Within HSE, AuCsF$_2$ [P4/mmm] is found to have a calculated E$_g$ (direct) of 5.06 eV.
Zn$_2$Pt$_8$Mg$_7$Ge$_8$ [R3m] was studied in r²SCAN, where its solar absorptance of a flat surface equals 30 %, its Q$_{LSP}$ (−ε′/ε″) at 633 nm equals 1.47, its reflectance (633 nm) equals 73 %, its light transmittance τ$_v$ of a layer of thickness 10 nm under daylight illumination equals 51 %, its variation of reflectance R with polarisation at 633 nm equals 5 points and its plasma frequency anisotropy ω$_p$,mid/ω$_p$,max along the principal axes equals 1.
Within GGA-PBEsol, Rh$_4$AcNa [F$\bar{4}$3m] is found to have an Allen–Dynes logarithmic average frequency of 7.4 meV, an intrinsic London penetration depth of 96 nm, a coherence length ξ of the defect-free superconductor of 3 nm, a Fermi-surface variation of the superconducting energy gap Δ of 14 % and a λ$_{ep}$⟨(ħω)²⟩ of 261 meV².
Within r²SCAN, Li$_5$GeSi [R3m] is found to have a V/N of 14.5 Å³/atom.
InMg$_2$La$_3$ [P$\bar{3}$m1] was studied in anisotropic Eliashberg theory in r2SCAN, where its r2SCAN superconducting critical temperature from the anisotropic Eliashberg equations equals 2.1 K.
Within r2SCAN, from the optical spectrum, Chevrel-phase Mo$_6$YS$_8$ is found to have a plasma frequency of the Drude term of 1.48 eV.
Os$_2$YSi$_2$ [I4/mmm] was studied in r2SCAN+rVV10, where its crystallographic density D$_x$ equals 10.54 g/cm³, its signed distance to the hull of all other phases (positive above) equals -91 meV/atom, its cohesive energy per atom equals 7.01 eV/atom and its DOS at E$_F$ equals 0.51 per eV per atom.
Na$_2$Sr$_2$Ti$_4$VSi$_2$O$_{20}$P [Pc] was studied in r²SCAN, where its net magnetic moment μ equals 0.00 μ_B/atom.
BaClF (barium fluoride chloride) [P4/nmm] (temperature: 300) was studied in Boltzmann equation in PET-MAD, on a structure that the potential relaxed and DFT didn't, where its average κ$_L$ at 300 K (MLIP, BTE) equals 2.77 W m⁻¹ K⁻¹, its lattice thermal conductivity (LTC) along the highest-LTC direction, MLFF-based BTE, 300 K equals 3.19 W m⁻¹ K⁻¹, its Boltzmann-transport lattice thermal conductivity κ$_l$ along the poorest-conducting direction at 300 K from a machine-learned force field equals 1.93 W m⁻¹ K⁻¹, its ratio of κ$_L$ along the most conductive direction to that along the least conductive at 300 K (Boltzmann transport, ML interatomic potential) equals 1.65, its isotropic average of κ$_l$ at 300 K in the absence of isotopic disorder (MLFF-based Boltzmann transport calculation) equals 2.79 W m⁻¹ K⁻¹ and its avg. phonon linewidth/frequency (300 K, BTE, ML potential) equals 2.7 %.
TaSe$_2$Cl$_2$ [C2/m] was studied in r2SCAN+rVV10, averaged at 300 K, where its ⟨m$_h$*⟩ equals 1.57 m0.
Within GGA-PBEsol, AuPtPdH [I4mm] is found to have an Allen–Dynes logarithmic average frequency of 18.5 meV and a λ$_{ep}$⟨(ħω)²⟩ of 358 meV².
caesium cadmium fluoride [P6₃/mmc, no. 194] was studied in r²SCAN (remark: without LO-TO splitting), where its ω$_{max}$(Γ) equals 514 cm^-1.
Within r²SCAN, CoThH$_6$ [R$\bar{3}$m] is found to have a crystallographic density D$_x$ of 7.89 g/cm³, a signed distance to the hull of all other phases (positive above) of -51 meV/atom, a cohesive energy per atom of 3.49 eV/atom and a DOS at E$_F$ of 0.10 per eV per atom.
β-Li2TiO3 [C2/c] was studied in r2SCAN+rVV10, where its electron effective mass for density of states calculations equals 3.66 m0, its smallest principal value of the conduction-band effective mass tensor equals 1.71 m0, its effective electron mass m$_n$* in the direction of largest mass equals 3.12 m0, its energy separation to the next conduction band at the CBM equals 0.27 eV, its DOS effective mass m$_d$* for holes equals 5.85 m0 and its hole effective mass in the lightest direction equals 1.11 m0.
Al$_2$YSi$_2$ [P$\bar{3}$m1] was studied in r²SCAN, where its E$_{form}$ equals -0.41 eV/atom.
Cu$_2$RbS$_2$ [I4/mmm] was studied in phonons alone in PBEsol, at 300 K, where its electron MFP at 300 K equals 5.6 nm.
RhLaP [P6$_3$/mmc] was studied in GGA-PBE, where its net magnetic moment μ equals 0.00 μ_B/atom.
Within r²SCAN, Cs4CaMg3F12 [R-3m] is found to have a net magnetic moment μ of 0.00 μ_B/atom.
Within PBEsol, harmonic, AlInPd$_2$ [Fm$\bar{3}$m] is found to have a minimum PBEsol ω$_{opt}$ at Γ (< 0 if imaginary) of 108 cm^-1, a highest Γ-point phonon frequency without LO-TO splitting (PBEsol) of 214 cm^-1, a lowest phonon frequency at cell-doubling q-points (PBEsol, negative if imaginary) of 28 cm^-1, a largest imaginary phonon frequency (PBEsol, given as negative, 0 if none) of 0 cm^-1, a maximum lattice vibrational frequency at the PBEsol level of 248 cm^-1 and an average phonon wavenumber in GGA-PBEsol of 137 cm^-1.
Within r²SCAN, Ca(SCN)$_2$ (calcium thiocyanate) [C2/c] is found to have a crystallographic density D$_x$ of 2.14 g/cm³, a signed distance to the hull of all other phases (positive above) of 193 meV/atom and a cohesive energy per atom of 5.20 eV/atom.
Within phonons alone in r2SCAN, at 300 K, Al$_5$CoSc [P4/mmm] is found to have a r2SCAN electron mean free path at 300 K of 16.2 nm.
Within GGA-PBEsol, YGe2 [Cmcm] is found to have an Allen–Dynes logarithmic average frequency of 13.3 meV, an intrinsic London penetration depth of 46 nm, a coherence length ξ of the defect-free superconductor of 272 nm, a Fermi-surface variation of the superconducting energy gap Δ of 73 % and a λ$_{ep}$⟨(ħω)²⟩ of 140 meV².
TaCu$_2$Li$_3$O$_6$ [C2/c] was studied in r²SCAN, where its net magnetic moment μ equals 0.00 μ_B/atom.
Within r2SCAN+rVV10, NbO2(ClO2) [P21] is found to have a crystallographic density D$_x$ of 3.69 g/cm³, a signed distance to the hull of all other phases (positive above) of 217 meV/atom and a cohesive energy per atom of 4.79 eV/atom.